Simulation summary

With r2SCAN shifted to the HSE06 gap, we obtain for O8 Pb2 Sr1 U1 (Cmmm, orthorhombic) a computed absorption threshold measured from the band-gap energy of 0.06 eV, a direct absorption edge (α = 10 μm⁻¹) of 3.31 eV, a direct optical absorption coefficient α at λ = 589 nm of 0.00 per μm and a photovoltaic efficiency limit of a 0.5 μm film from direct optical transitions of 15.5 %.

Calculations on Fe4 Mn1 Ta5 (P4/mmm, tetragonal) with r²SCAN yield an EFG V_zz (Mn) of -0.22 ×10²¹ V/m², a Mn quadrupolar asymmetry parameter η_Q of 0.00, a magnitude of the Mn quadrupole coupling constant of 1.79 MHz and a Mn NQR frequency ν_NQR (highest line) of 0.537 MHz.

Calculations on F6 Li1 Na1 Np1 (P-31c, trigonal) with r²SCAN yield a magnetic moment of 0.00 μB per atom.

With r²SCAN, we obtain for Ca3 Mg5 O24 Si8 (P1, triclinic) an elastic constant C24 of -12.9 GPa, an elastic constant C25 of -1.6 GPa, an elastic constant C26 of 16.2 GPa, an elastic constant C34 of -15.6 GPa, an elastic constant C35 of -13.9 GPa and an elastic constant C36 of 1.3 GPa.

Calculations on Al1 C3 S6 Ta6 (C2/m, monoclinic) with r²SCAN yield a perceptual lightness L* of 64, a CIE 1976 a* coordinate of 0.00, a b* (CIELAB color) of -4 and a metric chroma C*_ab of 4.

With r²SCAN, we obtain for Ac1 F8 Li2 Pu1 (I-4, tetragonal) a formation energy per atom of -3.92 eV per atom.

With r²SCAN, we obtain for Ag1 O5 Sn1 V1 (C2/c, monoclinic) a magnitude of the V quadrupole coupling constant of 2.55 MHz and a V NQR frequency ν_NQR (highest line) of 0.546 MHz.

Calculations on Cu2 Ni3 (R-3m, rhombohedral) with r²SCAN yield an elastic constant C11 of 340 GPa, an elastic constant C12 of 134 GPa, an elastic constant C13 of 112 GPa, an elastic constant C33 of 353 GPa, an elastic constant C44 of 70.4 GPa and an elastic constant C14 of -36.7 GPa.

Calculations on spinel magnesium indium oxide (Fd-3m, cubic) with r²SCAN yield an incompressibility of 148 GPa.

With r2SCAN+rVV10, we obtain for LaUO2I2 (P4mm) a mean Bader basin volume V_Bader of La of 19.8 Å3, a mean Bader basin volume V_Bader of U of 20.9 Å3, a mean Bader basin volume V_Bader of O of 12.8 Å3 and a mean Bader basin volume V_Bader of I of 43.6 Å3.

With r²SCAN, we obtain for Cu1 Fe2 Zn1 (Cmm2, orthorhombic) (remark: metallic, and in good metals electrons carry most of the heat) a B/G of 2.67, a P-wave velocity V_P of 5.21 km s⁻¹, a transverse acoustic velocity of 2.60 km s⁻¹, an average sound velocity of 2.92 km s⁻¹, a θ_D of 378 K and a κ_min of 1.1 W/m-K.

With r2SCAN+rVV10, we obtain for Bi2 Cs2 Li1 Lu1 (Ibam, orthorhombic) a Lu–Bi nearest-neighbor distance of 3.02 angstrom, a Li–Bi nearest-neighbor distance of 3.08 angstrom and a Cs–Bi nearest-neighbor distance of 3.85 angstrom.

With r²SCAN, we obtain for LaY3 (R-3m) a magnetic moment of 0.00 μB per atom.

With r²SCAN, we obtain for RbCOF3 (rubidium trifluoromethoxide) (P2_1/c, monoclinic) a formation energy per atom of -2.15 eV per atom.

Calculations on H2 Na4 O1 (Pbam, orthorhombic) with r²SCAN yield a Na–O nearest-neighbor distance of 2.24 angstrom and a Na–H nearest-neighbor distance of 2.33 angstrom.

With HSE06, we obtain for K2 O6 Ta1 W1 (Fm-3m, cubic) a computed band gap of 0.00 eV.

With r²SCAN, we obtain for Ba2 Ge1 Mg4 Sn3 (P-4m2, tetragonal) a mean atomic volume of 28.3 Å³ per atom.

Calculations on TiCuZn2 (P4/mmm) with r²SCAN yield a C_abs/V of a small sphere in water (400–700 nm) of 16 μm²/μm³ and a C_abs/V of a small sphere in water (700–1350 nm) of 7.2 μm²/μm³.

With HSE06, we obtain for Rb3TeO4F (P-43m) a computed minimum vertical gap between the valence and conduction bands of 5.10 eV, a computed fundamental gap including spin–orbit effects of 5.08 eV and a computed SOC-corrected minimum direct gap of 5.08 eV.

With r2SCAN+rVV10, we obtain for stannite Cu2HgGeTe4 (I-42m) a real part of the dielectric function at 633 nm of 9.5 and an absorptive part ε_2 of the complex permittivity for 633 nm light of 8.5.

With r2SCAN+rVV10, we obtain for Ag2 Cl8 Cs3 Pu1 (C2/m, monoclinic) a Pu-site μ_spin magnitude (incl. SOC) of 4.52 Bohr magnetons and a spin contribution to the total magnetic moment with SOC of 4.85 μB per formula unit.

With r2SCAN+rVV10, we obtain for Al1 Ba2 S5 Sb1 (Pnma, orthorhombic) a b-axis hole effective mass of 0.90 m_e, an effective mass of holes in the a direction of 2.6 m_e and a c-axis hole effective mass of 16 m_e.

Calculations on Cu2 Hf2 Mg1 (P4/mbm, tetragonal) with r²SCAN yield a worst-axis resistivity scaling figure of merit ρ_0 × λ of 25.3 ×10⁻¹⁶ Ω m².

Calculations on Ir1 Nb1 Pt1 Rh1 (Pmmm, orthorhombic) with r²SCAN yield a worst-axis resistivity scaling figure of merit ρ_0 × λ of 11.2 ×10⁻¹⁶ Ω m².